Simulation summary

Compound; Space group; Case; Functional; Remark; Result
NaRb3H4; Pmmm; -; PBE; -; largest Rb–ligand distance in the first coordination shell 3.094 angstrom
Ga2AlN3; P3m1; +3% uniaxial strain along [11-20]; PBE; -; electron effective mass 0.21 m0
AgInSnO4; Pmc2_1; -; SevenNet-l3i5 (machine-learned potential); without LO-TO splitting; highest-frequency Γ mode without LO–TO splitting 599 1/cm
W3VSe8; P3m1; -; r²SCAN; -; "density of states within about 0.4 eV of the Fermi energy 0.126 states/eV per atom; spin polarisation near the Fermi level -23.80 %; maximum spin magnetic moment on a single atom 0.990 μ_B"
germanium(II) telluride (GeTe); P6_3/mmc; -; HSE06@PBE; -; computed minimum direct band gap 0.552 eV
gamma-Nb4N3; I4/mmm; +3% biaxial strain in the (001) plane; r2SCAN+rVV10; -; density of states within about 0.2 eV of the Fermi energy 0.398 states/eV per atom
Mo5CrN6; C2/m; -3% biaxial strain in the (001) plane; PBEsol; -; "largest Mo–ligand distance in the first coordination shell 2.174 angstrom; strain perpendicular to the (001) plane 1.804 %"
HfZr2TiO8; P-42m; at 2.5 GPa; PBEsol; -; volume 10.6 Å³/atom
K2ClI; P4/mmm; -; PBE; -; E_f -1.76 eV/atom
MgCd2Zn2S5; R3m; at 2 GPa; PBE; -; volume 22.3 Å³/atom
Sc3SnGe; Pm-3m; -; PBEsol; -; "density of states within about 0.2 eV of the Fermi energy 0.571 states/eV per atom; polycrystalline shear modulus in the Voigt-Reuss-Hill approximation 40.14 GPa; aggregate Young's modulus Y (VRH) 100.4 GPa; elastic modulus C11 189.2 GPa; elastic modulus C12 6.19 GPa; elastic modulus C44 21.39 GPa"
Ni5AuZn6; Pmmm; +1% uniaxial strain along [100], other dimensions held; PBEsol; -; "density of states within about 0.4 eV of the Fermi energy 0.351 states/eV per atom; strain energy E_s 0.742 meV/atom; stress along the uniaxial loading direction (positive for tension) 2.078 GPa"
hafnium germanate (HfGeO4); C2/m; -; PBE; doubtful: it includes the strain energy of another functional's geometry; E_f -2.52 eV/atom
zinc metasilicate (ZnSiO3); R32; +2% biaxial strain in the (0001) plane, other dimensions held; PBEsol; -; "strain energy E_s 11.73 meV/atom; average in-plane stress (tensile positive) 10.62 GPa"
NaMgAs; P4/nmm; -1.5% biaxial strain in the (001) plane; PBEsol; -; frequency of the lowest Γ-point optical mode (negative values denote imaginary frequencies) 92.98 1/cm
WSTe; P-6m2; +1.2% biaxial strain in the (0001) plane; PET-MAD-S 1.6+D3(BJ) (machine-learned potential); -; frequency of the lowest Γ-point optical mode (negative values denote imaginary frequencies) 18.81 1/cm